DFT results

Q: What does PBEsol on HSE06 geometries give for Li on Zn's site next to a vacancy of Zn in wurtzite ZnO (P63mc) (charge -2, spin 1/2, about C1 symmetry, nucleus: Zn with 4 O at 1.94 to 1.99 Å, 3.48 Å from the atom with the most spin) (remark: the isotropic part lacks core polarization)?
A: The a_iso(⁶⁷Zn) is -2.40 MHz and the b(⁶⁷Zn) (hyperfine convention A∥ = a + 2b) is 0.03 MHz.

Task: estimate the DD-PBE0 on HSE06 geometries result for Si on Ga's site next to interstitial F in InGaZnO4 (P2/m) (Ga and Zn ordered in rows, charge +1, spin 1/2, about C1 symmetry, nucleus: Zn with 5 O at 1.95 to 2.17 Å, 2.0 Å from the atom with the most spin) (remark: a lower, rearranged state exists; the isotropic part lacks core polarization).
Answer: a_iso(⁶⁷Zn) -23.7 MHz and b(⁶⁷Zn) (hyperfine convention A∥ = a + 2b) 0.88 MHz